Simulation summary

When YbSiF₇ (space group P2₁) is calculated with DFT (r2SCAN), the average partial charge on ytterbium by Bader partitioning is 2.42 e, the average partial charge on silicon by Bader partitioning is 3.43 e and the average partial charge on fluorine by Bader partitioning is -0.84 e.

We ran DFT (r2SCAN) on Nb₅Rh (space group Cmmm) and found that its reflectance at 450 nm is 59 %, its reflectance at 550 nm is 67 %, its reflectance at 633 nm is 71 % and its reflectance at 650 nm is 71 %.

When HgIn₂F₂ (space group I4/mmm) is calculated with DFT (r2SCAN), the resistivity–mean free path product along the worst axis is 114 ×10⁻¹⁶ Ω m².

We ran DFT (r2SCAN) on VCrGa (space group P3m1) and found that its heat of formation is -0.11 eV/atom.

When La₄Ni₃Pd (space group Pmm2) is calculated with DFT (r2SCAN), the second-order elastic constant C11 is 85.8 GPa, the second-order elastic constant C12 is 48.1 GPa, the second-order elastic constant C13 is 51.0 GPa, the second-order elastic constant C22 is 81.5 GPa, the second-order elastic constant C23 is 61.1 GPa and the second-order elastic constant C33 is 64.2 GPa.

When Sr₃Au₅ (space group Cmcm) is calculated with DFT (r2SCAN) (remark: metallic, and in good metals electrons carry most of the heat), the bulk-to-shear modulus ratio is 2.19, the longitudinal speed of sound is 2.56 km s⁻¹, the speed of sound (transverse waves) is 1.37 km s⁻¹, the mean sound speed is 1.53 km s⁻¹, the Debye characteristic temperature is 153 K and the κ_L,min is 0.33 W/m·K.

When La₂NiGe₃ (space group P6/mmm) is calculated with DFT (r2SCAN), the wavelength of the dip in R(λ) is 650 nm and the dip reflectance is 49 %.

When Ba₆Pd₃O (space group Cmc2₁) is calculated with DFT (r2SCAN), the Ba–O nearest-neighbor distance is 2.50 Å and the Ba–Pd nearest-neighbor distance is 3.15 Å.

We ran DFT (r2SCAN) on NaAgRhF₆ (space group P4₂nm) and found that its partial DOS of Ag 4d states at E_F per eV and Ag atom is 0.68, its partial DOS of Rh 4d states at E_F per eV and Rh atom is 1.41 and its partial DOS of F 2p states at E_F per eV and F atom is 0.15.

When HfNi5 (space group P6/mmm) is calculated with DFT (r2SCAN), the average Bader volume per Hf atom is 13.5 Å^3 and the average Bader volume per Ni atom is 12.1 Å^3.

We ran r²SCAN+U on Mn3Sn2V(PO4)6 (space group R3) and found that its heat of formation is -2.28 eV/atom.

We ran r²SCAN+rVV10 on LaRu₄Bi₁₂ (space group Im3̄) and found that its V/N is 26.6 Å³/atom.

We ran DFT (r2SCAN) on Co₂Ta₉S₆ (space group P6̄2m) and found that its N(E_F) is 0.39 per eV per atom.

When Hg₂PdPuO₆ (space group C2/m) is calculated with DFT (r2SCAN), the V/N is 13.8 Å³/atom.

When Cu₂HgGeSe₃S (space group Cm) is calculated with hybrid DFT (HSE06), the theoretical bandgap is 0.62 eV.

We ran DFT (r2SCAN) on the 193Ir Mössbauer spectrum of Y2IrPdC (space group P4/mmm) and found that its δ_IS (Ir, rel. to Ir metal) is 1.61 mm/s.

We ran DFT (r2SCAN) on Ba₄Sn₉Bi₃ (space group P6₃/mmc) and found that its V/N is 33.0 Å³/atom.

We ran DFT (r2SCAN) on LaRuBN (space group P4/nmm) and found that its partial DOS of La 5d states at E_F per eV and La atom is 0.24, its partial DOS of La 4f states at E_F per eV and La atom is 0.037, its partial DOS of Ru 4d states at E_F per eV and Ru atom is 1.06, its partial DOS of B 2p states at E_F per eV and B atom is 0.18 and its partial DOS of N 2p states at E_F per eV and N atom is 0.069.

When recoil-free γ-ray resonance absorption by gadolinium-155 in GdRh₅ (space group P6/mmm) is calculated with DFT (r2SCAN), the Gd isomer shift relative to the SmPd₃ source is 0.39 mm/s, the Mössbauer quadrupole coupling of gadolinium is 5.72 mm/s, the EFG V_zz (Gd) is 13.0 ×10²¹ V/m² and the EFG asymmetry (Gd) is 0.00.

We ran r²SCAN shifted to the HSE06 gap+SOC on Cs₃Pb₂CdBr₉ (space group P3̄m1) and found that its ordinary index n_o at 589 nm (E ⊥ c) is 2.23 and its refractive index along the c axis at 589 nm is 2.24.

When Sr₃Ir₈B₆ (space group Fmmm) is calculated with DFT (r2SCAN), the reflectance at 450 nm is 43 %, the reflectance at 550 nm is 47 %, the reflectance at 633 nm is 49 % and the reflectance at 650 nm is 49 %.

We ran DFT (r2SCAN) on Ni₂AuAl (space group Pmmn) and found that its V/N is 12.8 Å³/atom.

We ran hybrid DFT (HSE06) on magnesium selenite (space group Pnma) and found that its theoretical bandgap is 6.24 eV.

When Y₄CTe₂S (space group P2/m) is calculated with DFT (r2SCAN), the interband imaginary permittivity ε″ at 0.5 eV is 27, the interband imaginary permittivity ε″ at 0.75 eV is 8.1, the interband imaginary permittivity ε″ at 1 eV is 9.4, the interband imaginary permittivity ε″ at 1.25 eV is 7.4, the interband imaginary permittivity ε″ at 1.5 eV is 6.0 and the interband imaginary permittivity ε″ at 2 eV is 7.7.